DFT results

[DFT-r2SCAN] Ru2Rh2Co (#71): magnetic moment = 0.33 μB/atom
[r2SCAN+rVV10] Na2AuCoO4 (#38) (remark: not the ground state): magnetic moment = 0.25 μB/atom
[r2SCAN+D3(BJ)] delta′-dititanium nitride, Al incorporated on the Ti sublattice (Al_Ti), 1 in every 20 substituted: substitution energy = 1.61 eV
[DFT-HSE06] Ni7Ge (#187), Co incorporated on the Ni sublattice (Co_Ni) (site 1 of 3), 7.14% Co substitution (remark: doubtful: the cell isn't fully relaxed): density of states within about 0.4 eV of the Fermi level = 0.296 states/eV per atom, spin polarisation near the Fermi level = -28.39 %, net spin moment of the cell = 11.31 μB, largest spin moment on one atom = 2.149 μB